{"compound": "cubic Mg4Rh7As6", "space_group": "Im-3m, #229", "system": "(111) facet", "method": "r²SCAN", "adsorption energy of whole CO2 in r2SCAN [eV]": -0.87}